DFT results

According to rev-vdW-DF2//r2SCAN+rVV10, the reaction [C4H9S]* + HfCp(NMe2)3 → NMe2* + [C4H9S]Hf(C5H5)(NMe2)2 (HfCp(NMe2)3 = (cyclopentadienyl)tris(dimethylamido)hafnium) at a full inhibitor layer of butanethiol (bound by BuSH → C4H9S* + ½ H2; 5.7 per nm²) on pristine Ru(0001) (in-plane cell area 1.57 nm²) (remark: not checked against measurements; a structure isn't fully relaxed; a surface atom is drawn up, over an unknown barrier; an inhibitor lifts off the surface, over an unknown barrier; from a constrained structure, not a true saddle) has a TS energy relative to separated reactants of 6.05 eV and a barrier height measured from the adsorbed state of 6.64 eV.
According to optB88-vdW//r2SCAN+rVV10, the reaction [C2H3O2]* + Ru(EtCp)2 → EtCp* + [C2H3O2]Ru(EtCp) (Ru(EtCp)2 = bis(ethylcyclopentadienyl)ruthenium) at a full inhibitor layer of acetic acid (bound by AcOH + OH* → C2H3O2* + H2O; 3.4 per nm²) on OH-terminated amorphous SiO₂ (4.1 OH nm⁻²) (in-plane cell area 1.45 nm²) (remark: not checked against measurements; from a constrained structure, not a true saddle; one patch of a glass that a learned potential made; the slab has a lower form) has a TS energy relative to separated reactants of 1.75 eV and a barrier height measured from the adsorbed state of 2.89 eV.
At the r2SCAN+rVV10 level, the reaction Hf(NMe2)4 → C8H23HfN4* + H* (by C-H scission, on the surface's metal atoms; Hf(NMe2)4 = tetrakis(dimethylamido)hafnium) at a full inhibitor layer of butanal (bound by butanal → C4H7O* + ½ H2; 5.6 per nm²), less one molecule per cell, on bare TiN(100) (1.78 nm² cell) (remark: not checked against measurements; a higher saddle may lie on the way; an unconfirmed saddle) shows a TS energy relative to separated reactants of 1.57 eV, a barrier height measured from the adsorbed state of 2.41 eV and a transition-state energy difference between the inhibited and uninhibited surfaces (inhibited − uninhibited, each at its best site) of 3.64 eV.
At the r2SCAN+rVV10 level, the reaction [C4H9O3P]H* + MoCl5 → [C4H9O3P]MoCl4* + HCl at a full inhibitor layer of butylphosphonic acid (bound by BuPO3H2 + OH* → PC4H10O3* + H2O; 3.3 per nm²), less one molecule per cell, on amorphous HfO2 with 6.7 OH per nm² (1.19 nm² cell) (remark: not checked against measurements; from a constrained structure, not a true saddle; one patch of a glass that a learned potential made; the true top may be higher) shows a TS energy relative to separated reactants of 0.38 eV and a barrier height measured from the adsorbed state of 1.81 eV.
At the optB88-vdW//r2SCAN+rVV10 level, the reaction RuCpEt(CO)2 → RuC9H10O2* (in which the surface's Si-N bond parts; RuCpEt(CO)2 = dicarbonyl(cyclopentadienyl)(ethyl)ruthenium) at a full inhibitor layer of acetic acid (bound by AcOH + NH2* → C2H3O2* + NH3; 4.3 per nm²) on non-crystalline Si₃N₄ with 4.3 surface NH₂ and 4.3 surface NH per square nanometer (in-plane cell area 1.16 nm²) (remark: not checked against measurements; its edge-sharing tetrahedra may be unusually reactive; one patch of a glass that a learned potential made; the slab has a lower form) shows a TS energy relative to separated reactants of 0.74 eV, a barrier height measured from the adsorbed state of 1.77 eV, a transition-state energy difference between the inhibited and uninhibited surfaces (inhibited − uninhibited, each at its best site) of 0.51 eV and a final-state energy with products adsorbed, relative to reactants at infinite separation of -0.56 eV.
At the rev-vdW-DF2//r2SCAN+rVV10 level, the reaction HfCp2Cl2 → C10H9Cl2Hf* + H* (by C-H scission; HfCp2Cl2 = dichlorobis(cyclopentadienyl)hafnium) at a full inhibitor layer of butanethiol (bound by BuSH → C4H9* + S* + ½ H2; 2.7 per nm²) on pristine W(110) (in-plane cell area 1.48 nm²) (remark: not checked against measurements; the inhibitors move aside, over an unknown barrier) shows a TS energy relative to separated reactants of 1.00 eV, a barrier height measured from the adsorbed state of 1.78 eV, a transition-state energy difference between the inhibited and uninhibited surfaces (inhibited − uninhibited, each at its best site) of 2.87 eV and a final-state energy with products adsorbed, relative to reactants at infinite separation of 0.28 eV.
At the ωB97M-V//r2SCAN+rVV10 level, the reaction Mo(CO)6 → Mo(CO)5* + CO at a full inhibitor layer of bis(dimethylamino)dimethylsilane (bound by SiMe2(NMe2)2 + H* → SiC4H12N* + C2H7N; 1.8 per nm²) on OH-terminated amorphous Al₂O₃ (7.2 OH nm⁻²) (in-plane cell area 1.11 nm²) (remark: not checked against measurements; one patch of a glass that a learned potential made; the slab has a lower form) shows a TS energy relative to separated reactants of 0.90 eV, a barrier height measured from the adsorbed state of 1.48 eV, a final-state energy with products adsorbed, relative to reactants at infinite separation of 0.17 eV and an overall reaction energy, separated reactants to separated products of 0.43 eV.
According to optB88-vdW//r2SCAN+rVV10, the reaction O-H* + MoCl5 → O-MoCl4* + HCl at a full inhibitor layer of (dimethylamino)trimethylsilane (bound by SiMe3(NMe2) + H* → SiC3H9* + C2H7N; 3.4 per nm²), less one molecule per cell, on amorphous TiO2 with 4.1 OH per nm² (1.46 nm² cell) (remark: not checked against measurements; one patch of a glass that a learned potential made) has a TS energy relative to separated reactants of -0.30 eV, a barrier height measured from the adsorbed state of 0.73 eV, a transition-state energy difference between the inhibited and uninhibited surfaces (inhibited − uninhibited, each at its best site) of 0.60 eV, a final-state energy with products adsorbed, relative to reactants at infinite separation of -1.47 eV and an overall reaction energy, separated reactants to separated products of -1.13 eV.